Calculated properties

| Compound | Space group | System | Method | Remark | Lowest optical-branch frequency at the BZ center (negative for an imaginary mode) [cm⁻¹] |
|---|---|---|---|---|---|
| In₆S₂OSe₆ | Imm2 | - | SevenNet-0 (machine-learned potential) | - | 34.14 |
| Ti₆Ga₂C | Fm3̄m | - | PET-OMat-S (machine-learned potential) | - | 121.6 |
| Ag2CaSiS4 | Pmn21 | - | PET-OMAD-S (machine-learned potential) | - | 30.88 |
| In3Ga2P2As3 | Imm2 | - | PET-OMat-S (machine-learned potential) | - | 46.78 |
| AgCdAsS₄ | I4̄ | - | PET-OMat-S+D3(BJ) (machine-learned potential) | - | 42.38 |
| BaAgLiSe₂ | Cmme | - | SevenNet-l3i5+D3(BJ) (machine-learned potential) | - | -195.1 |
| Zr₃Ge₄ | Cmcm | - | MACE-MPA-0 (machine-learned potential) | - | 51.86 |
| Cu₂CdSnO₄ | Imm2 | - | SevenNet-0 (machine-learned potential) | not the ground state | 30.48 |
| LiIr₂NaO₆ | R3 | - | MACE-MPA-0 (machine-learned potential) | - | 119.2 |
| In₂ZrC | P6₃/mmc | - | BEEF-vdW | - | 32.32 |
| C₂H₄N₂S₂ | P2₁/c | - | r2SCAN+D3(BJ) | - | 50.00 |
| Y₂Cr₂Si₃ | C2/m | - | PBEsol | - | 102.2 |
| ordered GaTe₀.₅S₀.₅ | P4/mmm | - | LDA | - | -134.4 |
| wurtzite indium(III) nitride | - | biaxially strained by +0.75% in the (0001) plane | PET-OMat-S (machine-learned potential) | - | 88.64 |
| PdCuPTe₂ | Cmc2₁ | - | MACE-MPA-0 (machine-learned potential) | - | 44.86 |
| Ti5Zn2 | C2/m | - | PET-OMat-S (machine-learned potential) | - | 119.4 |
| P₄SO₆ | P2₁/c | 2 GPa | PET-OMat-S+D3(BJ) (machine-learned potential) | - | 46.94 |
| Au₂CuSn | Fm3̄m | - | PBEsol | - | 79.92 |
| NbRuNiSi3 | R3m | - | PET-OMat-S (machine-learned potential) | - | 101.7 |
| CaNi2Al | P4/mmm | - | PBEsol | - | 139.7 |
| CuAg₅ | Cmmm | - | PET-OMat-S (machine-learned potential) | - | 85.57 |
| TiNi₃ | Pmmn | - | PBEsol | - | 135.9 |
| La3RuSi | Pm-3m | - | SOGGA | - | -33.25 |
| Li₆WO₆ | R3̄ | with the lattice vectors of Li₆UO₆ | PBEsol | doubtful | 31.92 |
| Co₂PtSiO₄ | Fmm2 | - | PET-OMat-S (machine-learned potential) | - | 52.85 |
| Zn₃SeTe₂ | I4̄m2 | - | LDA | - | 44.18 |
| V₄GaSi | P4/mmm | - | PET-MAD-S 1.6 (machine-learned potential) | - | 147.3 |
| Zr₆CAs | R3̄ | - | HSE06 | - | 56.50 |
| Cu₄Sn₂SeSTe₄ | Cm | - | PET-OMAD-S (machine-learned potential) | - | 32.48 |
| Sn₂Cr₃S₈ | C2/m | - | MACE-MPA-0 (machine-learned potential) | - | 63.01 |
| UPtSb | P63/mmc | - | MACE-MPA-0 (machine-learned potential) | - | -51.93 |
| PdInF₆ | P1̄ | - | SevenNet-0 (machine-learned potential) | - | 98.25 |